First-principles data

[mBJ] Na3AsSe3 (space group R3c), Sn atom occupying an As lattice site, 1 out of 4: calculated widest band gap in the vicinity of the Fermi level = 1.204 eV, calculated E_gap (HOMO-LUMO) = 0.828 eV